We ran LC-ωPBE-D3(BJ)/SMD//B3LYP-D4 on the aqueous cleavage of the Si-O bond of Si(OH)-O at a corner of the cube Si8O12, whose other corners bear H (a cluster model of SiO2) by water (3 further explicit waters, in pure water, associative path) (remark: this method missed its lab check) and found that its G(reactant complex) − G(separated reactants) at 25 °C is 12.5 kJ/mol, its free energy of the Si–O bond-forming transition state TS1 relative to the isolated reactants at 25 °C is 59.0 kJ/mol, its Gibbs energy of the addition intermediate at 25 °C measured from the isolated reactants is 57.4 kJ/mol, its ΔG(TS2, Si–O cleavage + 4 H transfers) vs. separated reactants at 25 °C is 96.0 kJ/mol and its Gibbs free energy of the product complex relative to the separated reactants at 25 °C is 19.3 kJ/mol.
We ran r2SCAN+rVV10 on the reaction C4H12NOSi* + H* → C4H13NOSi at a full inhibitor layer of bis(dimethylamino)dimethylsilane (bound by SiMe2(NMe2)2 + H* → SiC4H12N* + C2H7N; 1.7 per nm²) on a-HfO2 with a surface OH coverage of 6.7 per nm² (1.19 nm² cell) (remark: one patch of a glass that a learned potential made) and found that its net Bader charge of the reacting Hf atom at the TS is 2.70 e and its net Bader charge of the reacting H atom at the TS is 0.64 e.
We ran rev-vdW-DF2 on fluorine loss from adsorbed SiH3F (SiH3F* → SiH3* + F*) on the Mo/Si-terminated (110) slab of tetragonal MoSi2 (remark: not checked against measurements) and found that its reaction energy for separately adsorbed reactants and products is 0.37 eV.
When a surface Co atom (bonded to 9 Co, and to Cl of the adsorbate; 0.1 Å above the adsorbate-free surface's top heavy atom; one of 3 alike) beside reacted AlMe2Cl (split into CH3Al (on Co), CH3 (on Co) and Cl (on Co)) on bare Co(0001) (coverage 1.19 per nm²) is calculated with RPBE ΔSCF on r2SCAN+rVV10 geometries (remark: its lab check passed, but had no case like this; other products may be lower; about the mean of a spin-split line), the Co 2p3/2 relative binding energy (substrate line set to zero) is -0.20 eV.
When an O vacancy near the SiO2/GaN interface, polar faces of GaN (4.1 Å into the amorphous SiO2 from interface 2, the N face, (000-1), of GaN against SiO2, at a site bonded to 2 Si) is calculated with TASK (remark: one site in one model; shallow levels aren't counted), the stable charge state at the VBM of GaN is 2 e and the thermodynamically stable charge state at EF = E_CBM in GaN is 0.00 e.
When the reaction Hf(OiPr)4 → Hf(OiPr)3* + OiPr* (Hf(OiPr)4 = tetraisopropoxohafnium) at a full inhibitor layer of acetylacetone (enol) (bound by Hacac → C5H7O2* + ½ H2; 2.7 per nm²) on clean W(110) surface (1.48 nm² cell, gas at 10 Pa) is calculated with transition-state theory on rev-vdW-DF2//r2SCAN+rVV10 (remark: not checked against measurements; an unconfirmed saddle; the product can fall back, so it assumes a further step that takes 1 s; with estimated vibrations), the log10 of the net rate per site in s⁻¹ at 150 °C, for this reaction in the absence of competing ones is -34.2, the log10 of the net rate per site in s⁻¹ at 250 °C, for this reaction in the absence of competing ones is -31.2 and the log10 of the net rate per site in s⁻¹ at 350 °C, for this reaction in the absence of competing ones is -29.2.
We ran RPBE on diffusion of the Si vacancy along the (111) twin boundary in MnP-type NiSi (remark: not checked against measurements) and found that its ΔE_seg (reference: same defect in bulk NiSi, negative = segregation favored) is -0.25 eV.
We ran r2SCAN on a Ga atom (bonded to 4 O; 2.43 Å from the defect) at interstitial H (charge -1; as H on metal; nearest metals Zn at 1.6 Å, In at 2.1 Å, Ga at 2.4 Å, Ga at 3.1 Å and Ga at 3.2 Å) in a-InGaZnO (In:Ga:Zn = 1:3:2) (remark: not checked against measurements; a learned potential made the glass; usually not the lowest form at this charge; includes a lasting rearrangement of the glass; without the cell's charged background, about 0.2 eV higher per unit of positive charge; with the core hole its sign may differ) and found that its Ga 1s XPS binding energy shift (initial-state approximation) referenced to the mean of all Ga sites in the defect-free film is -0.11 eV and its initial-state ΔBE(Ga 1s) vs. the same atom without the defect is -0.14 eV.
When the reaction O-[C4H12NSi]* + MoCl5 → O-MoCl4* + [C4H12NSi]Cl at a full inhibitor layer of bis(dimethylamino)dimethylsilane (bound by SiMe2(NMe2)2 + H* → SiC4H12N* + C2H7N; 0.7 per nm²) on methylated a-SiO2 slab modeling SiOCH, bearing 2.8 Si-CH3 groups and 1.4 OH groups per nm² (1.45 nm² cell, gas at 10 Pa) is calculated with transition-state theory on rev-vdW-DF2//r2SCAN+rVV10 (remark: not checked against measurements; one patch of a glass that a learned potential made; the adsorbed precursor is ionized, so this holds only at about one per cell; the slab may have a lower form; with estimated vibrations), the decadic logarithm of the rate coefficient in s⁻¹ for reaction out of the adsorbed state at 400 °C is -8.2.
When a Ga atom (bonded to 4 O; 3.86 Å from the defect) at an O vacancy (charge 0; the missing O was bonded to 1 In, 1 Ga and 1 Zn; nearest metals Zn at 1.5 Å, Ga at 1.7 Å, In at 2.1 Å, Ga at 2.9 Å and Zn at 3.5 Å) in a-InGaZnO (In:Ga:Zn = 2:1:1) is calculated with r2SCAN (remark: such values missed their lab check; a learned potential made the glass; the sign means little, as η is near 1), the C_Q(⁷¹Ga) is 19.2 MHz and the η (EFG) is 0.90.
When BOC(CH3)(CHC(CH3)(O))(ads) on Rh(211) is calculated with RPBE//rev-vdW-DF2 (remark: the same calculation in rev-vdW-DF2 missed its lab check), the formation energy referenced to gas-phase BH3, H2O, CH4 and H2 is 3.98 eV.
When Mo/Si-terminated A15 Mo3Si(100) with one adsorbed C atom per cell (95 Å² surface cell) is calculated with r2SCAN, the mean Mo-C bond length between added atoms and substrate is 2.00 Å.
When Hf2S in P63/mmc, #194 (r2SCAN structure) is calculated with PBEsol, the product of bulk resistivity and electron mean free path for current along a, with constant mean free path is 22.0 ×10⁻¹⁶ Ω m², the ρ₀λ product along c (constant mean free path approximation) is 24.7 ×10⁻¹⁶ Ω m² and the resistivity-mean free path product ρλ in the constant-λ approximation (from the orientationally averaged conductivity) is 22.9 ×10⁻¹⁶ Ω m².
When an O atom (bonded to 1 Ga and 2 Zn; to 1 Ga and 3 Zn without the defect; 2.60 Å from the defect) at interstitial H (charge +1; as a hydroxyl; nearest metals Zn at 2.4 Å, Zn at 2.5 Å, Zn at 2.6 Å, Zn at 2.8 Å and Zn at 2.9 Å) in a-InGaZnO (In:Ga:Zn = 1:3:6) is calculated with r2SCAN (remark: such values missed their lab check; a learned potential made the glass; includes a lasting rearrangement of the glass), the ¹⁷O quadrupole coupling constant (C_Q) is 5.26 MHz and the η (EFG) is 0.58.
When the electron-impact fragmentation of CoF2(NH2) gas into the anion CoF2⁻ and the cation NH2⁺ is calculated with PBE0-D3(BJ)//ωB97X-D3(BJ) (remark: not checked against measurements), the minimum energy thermochemically required for the reaction at 0 K is 10.92 eV.
We ran ωB97M-V//PBE0-D3(BJ) on gaseous In(nacnac) (nacnac: N,N'-dimethyl-2,4-pentanediiminato) and found that its spin multiplicity of the ground state is 1.